formula & space group & system & functional & total spin-up minus spin-down population of the Cr atoms [electrons] & total spin-up minus spin-down population of the La atoms [electrons] & total spin-up minus spin-down population of the O atoms [electrons] \\
\hline
hexagonal La2O3 & P-3m1 & Cr on La's site, charge 0, spin 3/2, about Cs symmetry & DD-PBE0 on HSE06 geometries & 2.78 & 0.03 & 0.19 \\